Simulation summary

With HSE06, we obtain for BaSrPtGe in R3m an energy of formation of -0.76 eV per atom.
Calculations on KTaF6 in Fm-3m with PBEsol (remark: doubtful: two programs disagree under PBEsol) yield a lowest optical phonon at the zone centre (negative if imaginary) of 15.83 cm⁻¹.